{"formula": "m-ZrO2", "case": "Co_i diffusion, path: the lowest for long-range travel along one line, charge +2", "xc": "HSE06", "remark": "a change of spin could lower the barrier; a rival form or path lies close; the supercell may bias an open shell's anisotropy; not checked against measurements", "lowest principal value of the saddle's elastic dipole less the ground state's orientation average (positive if it expands the crystal) [eV]": 5.8, "middle principal value of the saddle's elastic dipole less the ground state's orientation average (positive if it expands the crystal) [eV]": 6.5, "highest principal value of the saddle's elastic dipole less the ground state's orientation average (positive if it expands the crystal) [eV]": 15.6}
{"formula": "CdTe", "case": "Cu_i diffusion, path: the lowest for long-range travel, charge +1", "xc": "PBEsol", "remark": "a rival form or path lies close; not checked against measurements", "lowest principal value of the saddle's elastic dipole less the ground state's orientation average (positive if it expands the crystal) [eV]": -2.1, "middle principal value of the saddle's elastic dipole less the ground state's orientation average (positive if it expands the crystal) [eV]": -1.9, "highest principal value of the saddle's elastic dipole less the ground state's orientation average (positive if it expands the crystal) [eV]": 0.9}
{"formula": "α-quartz GeO2", "case": "Sn_i diffusion, path: the lowest for long-range travel along one line, charge +4", "xc": "HSE06", "remark": "depends on the cell's size; a rival form or path lies close; not checked against measurements", "lowest principal value of the saddle's elastic dipole less the ground state's orientation average (positive if it expands the crystal) [eV]": -1.9, "middle principal value of the saddle's elastic dipole less the ground state's orientation average (positive if it expands the crystal) [eV]": 4.0, "highest principal value of the saddle's elastic dipole less the ground state's orientation average (positive if it expands the crystal) [eV]": 6.6}
{"formula": "wurtzite BeO", "case": "Zn_i diffusion, path: the lowest for long-range travel within one plane, charge 0", "xc": "HSE06", "remark": "a rival form or path lies close; not checked against measurements", "lowest principal value of the saddle's elastic dipole less the ground state's orientation average (positive if it expands the crystal) [eV]": -2.7, "middle principal value of the saddle's elastic dipole less the ground state's orientation average (positive if it expands the crystal) [eV]": 2.5, "highest principal value of the saddle's elastic dipole less the ground state's orientation average (positive if it expands the crystal) [eV]": 8.1}
{"formula": "CuAu-I ordered In0.5Ga0.5As", "case": "Au_i diffusion, an ordered alloy, path: the lowest for long-range travel within one plane, charge +1", "xc": "HSE06", "remark": "a rival form or path lies close; not checked against measurements", "lowest principal value of the saddle's elastic dipole less the ground state's orientation average (positive if it expands the crystal) [eV]": -7.9, "middle principal value of the saddle's elastic dipole less the ground state's orientation average (positive if it expands the crystal) [eV]": -2.7, "highest principal value of the saddle's elastic dipole less the ground state's orientation average (positive if it expands the crystal) [eV]": 3.1}
{"formula": "C-type Y2O3", "case": "Au_i diffusion, path: the lowest for long-range travel, charge +1", "xc": "HSE06", "remark": "not checked against measurements", "lowest principal value of the saddle's elastic dipole less the ground state's orientation average (positive if it expands the crystal) [eV]": -5.7, "middle principal value of the saddle's elastic dipole less the ground state's orientation average (positive if it expands the crystal) [eV]": -0.2, "highest principal value of the saddle's elastic dipole less the ground state's orientation average (positive if it expands the crystal) [eV]": 1.0}
{"formula": "Ni", "case": "silicon–vacancy pair moving on the nickel sublattice, path: the lowest for long-range travel", "xc": "RPBE", "remark": "a rival form or path lies close; this method missed its lab check", "lowest principal value of the saddle's elastic dipole less the ground state's orientation average (positive if it expands the crystal) [eV]": -0.7, "middle principal value of the saddle's elastic dipole less the ground state's orientation average (positive if it expands the crystal) [eV]": 0.2, "highest principal value of the saddle's elastic dipole less the ground state's orientation average (positive if it expands the crystal) [eV]": 6.8}
{"formula": "zinc-blende GaP", "sg": "F-43m", "case": "Hf migration by the vacancy mechanism, path: the lowest for long-range travel, on Ga's site, paired with a vacancy of Ga, charge -2", "xc": "HSE06", "remark": "a rival form or path lies close; not checked against measurements", "lowest principal value of the saddle's elastic dipole less the ground state's orientation average (positive if it expands the crystal) [eV]": -2.0, "middle principal value of the saddle's elastic dipole less the ground state's orientation average (positive if it expands the crystal) [eV]": 4.0, "highest principal value of the saddle's elastic dipole less the ground state's orientation average (positive if it expands the crystal) [eV]": 7.8}
{"formula": "rhombohedral LaAlO3", "sg": "R-3c", "case": "Ge_i diffusion, path: the lowest for long-range travel, charge 0", "xc": "HSE06", "remark": "rough, as the host's stress is far from linear; depends on the cell's size; a rival form or path lies close; not checked against measurements", "lowest principal value of the saddle's elastic dipole less the ground state's orientation average (positive if it expands the crystal) [eV]": 5.5, "middle principal value of the saddle's elastic dipole less the ground state's orientation average (positive if it expands the crystal) [eV]": 12.8, "highest principal value of the saddle's elastic dipole less the ground state's orientation average (positive if it expands the crystal) [eV]": 34.2}
{"formula": "θ-Al2O3", "sg": "C2/m", "case": "S migration by the interstitial mechanism, path: the lowest for long-range travel along one line, charge 0", "xc": "r2SCAN", "remark": "not checked against measurements", "lowest principal value of the saddle's elastic dipole less the ground state's orientation average (positive if it expands the crystal) [eV]": -1.6, "middle principal value of the saddle's elastic dipole less the ground state's orientation average (positive if it expands the crystal) [eV]": -1.1, "highest principal value of the saddle's elastic dipole less the ground state's orientation average (positive if it expands the crystal) [eV]": 13.3}
{"formula": "rutile SnO2", "sg": "P42/mnm", "case": "Nb migration by the vacancy mechanism, path: the lowest for long-range travel along one line, on Sn's site, paired with a vacancy of Sn, charge -3", "xc": "r2SCAN", "remark": "not checked against measurements", "lowest principal value of the saddle's elastic dipole less the ground state's orientation average (positive if it expands the crystal) [eV]": -11.1, "middle principal value of the saddle's elastic dipole less the ground state's orientation average (positive if it expands the crystal) [eV]": -6.8, "highest principal value of the saddle's elastic dipole less the ground state's orientation average (positive if it expands the crystal) [eV]": 17.7}